Simulation summary

r²SCAN+rVV10+SOC predicts that Ti3Si4 (I4/mmm) has a D(E) averaged from about 0.2 eV below to about 0.2 eV above E_F of 0.814 states/eV per atom.
PBEsol gives CaPd2P2 (P4/mmm) a D(E) averaged from about 0.2 eV below to about 0.2 eV above E_F of 0.343 states/eV per atom, a shear modulus (VRH average) of 45.40 GPa, a modulus of elasticity (Hill average) of 120.9 GPa, a single-crystal elastic constant C11 of 187.6 GPa, a single-crystal elastic constant C12 of 73.60 GPa and a single-crystal elastic constant C13 of 80.80 GPa.
PET-MAD-S 1.6 (machine-learned potential) predicts that Li2ScYSe4 (P2/m) has a K_0 of 43 GPa.
LDA gives LaHg3Al (I4mm) a D(E) averaged from about 0.2 eV below to about 0.2 eV above E_F of 0.394 states/eV per atom.
HSE06 gives ordered MgSe0.5S1.5 (Pm) a formation energy per atom of -0.91 eV per atom.
PBEsol gives Na2SnBr4 (Cmmm) a formation energy per atom of -1.34 eV per atom.
HSE06 gives Ta7Ir (I4/mmm) a theoretical band gap E_g of 0.00 eV.
HSE06 predicts that Ag4Zn2InGa (Cmmm) has a theoretical band gap E_g of 0.00 eV.